Computed values

We ran r²SCAN with HSE06 band edges on substitutional cobalt on the titanium site in Ca2Ti3O8 (No. 12) (2a site, fractional coordinates 0, 0, 0, growth limit where the defect forms most readily) (remark: further charges may be stable) and found that its defect formation energy at mid-gap is 0.87 eV.

We ran r²SCAN with HSE06 band edges on F on S's site in Y3CuGeS7 (P63) (site 6c at 0.1 0.26 0.55, in the growth that favours it most) (remark: further charges may be stable) and found that its defect formation energy at mid-gap is 1.59 eV.

We ran r²SCAN with HSE06 band edges on the oxygen vacancy in BaMg(CO3)2 (barium magnesium carbonate) (No. 148) (at the chemical potential limit most favorable to the defect) and found that its defect formation energy at mid-gap is 2.26 eV.

When substitutional lithium on the strontium site in Sr2In2O5 (No. 12) (at the chemical potential limit most favorable to the defect) is calculated with r²SCAN with HSE06 band edges (remark: further charges may be stable), the defect formation energy at mid-gap is 0.89 eV.